First-principles data

compound, symmetry, functional, result
MnSbO4, Pbcn, r2SCAN+U, magnetic polarization J 0.70 T
NiRh4ZnIn2, P4/mmm, r2SCAN, magnetic polarization J 0.23 T; spin polarization at the Fermi level -60 %
PuICl, P3m1, r2SCAN+rVV10, magnetic polarization J 0.71 T; spin polarization at the Fermi level 100 %
(CH3NH3)2NaRuCl6, C2/m, r2SCAN+rVV10, magnetic polarization J 0.039 T
C16H24N2NiO10S2, P-1, r2SCAN+rVV10, magnetic polarization J 0.046 T
CaSc2VO6, P1, r2SCAN+U, magnetic polarization J 0.099 T
Ba2MnInTe5, Cmc21, r2SCAN+rVV10, magnetic polarization J 0.15 T; spin polarization at the Fermi level 93 %
Mn12Rh4N, P2/m, r2SCAN, magnetic polarization J 0.88 T; spin polarization at the Fermi level 5 %
Fe3Ni4Al, I4/mmm, r2SCAN, magnetic polarization J 1.41 T; spin polarization at the Fermi level -36 %
CuPdO3, Cmc21, r2SCAN, magnetic polarization J 0.22 T; spin polarization at the Fermi level -99 %
Ni9Sb2As, P4/mmm, r2SCAN, magnetic polarization J 0.075 T; spin polarization at the Fermi level 18 %
Nb2(PO4)3, C2/c, r2SCAN, magnetic polarization J 0.047 T; spin polarization at the Fermi level 100 %